Computed values

Within r2SCAN+rVV10, the (001) surface of rock-salt CrN in Fm-3m (18.2 Å film) (remark: not the ground state) is found to have a work function of 3.78 eV.

PdSbF₆ in Fm-3m was studied in DFT-r2SCAN, where its formation energy equals -1.97 eV per atom.

Within DFT-r2SCAN, Ba₄SrTa₄O₁₅ in P-3m1 is found to have a mean electron effective mass of 0.94 electron masses.

Sc₃RuCoGa₄ in P3 was studied in DFT-PBEsol, where its density of states within about 0.4 eV of the Fermi level equals 0.557 states/eV per atom.

Within PET-MAD-S 1.6 (machine-learned potential), a neutral N interstitial defect in Mg₂Au₄AgZn in P4/mmm (vs. pure elements, 32 atoms/cell) is found to have a formation energy of 1.84 eV.

SnTeS₄ in Pmn2₁ was studied in rVV10, where its volume equals 24.6 Å³ per atom.

the Si₃Ge₂Sn(100) surface in I-4m2 (hydrogen-terminated film, 8.0 Å thick) was studied in DFT (LDA), where its ionization potential equals 4.46 eV.

Within DFT-HSE06, a sheet of WSnS2Se2 in Cm (2 layers) (remark: doubtful) is found to have a work function of 5.97 eV.

Within HSEsol, the Sr₂PdIn₂(001) surface in C2/m (11.0 Å thick) (remark: doubtful: it includes the strain energy of another functional's geometry) is found to have a surface energy of 0.69 J/m².

Within DFT-PBEsol, the (010) surface of RuIrCo4 in Amm2 (7.8 Å film) is found to have a work function of 4.59 eV.

Zr₄IrPt₇Ag₄ in C2 (distant pair) was studied in DFT-r2SCAN, where its density of states within about 0.4 eV of the Fermi level equals 0.361 states/eV per atom.

Within DFT-PBEsol, a neutral Nb vacancy in NaLiNb2Se4 in P-3m1 (32-atom cell, from the pure elements) is found to have a formation energy of 4.24 eV.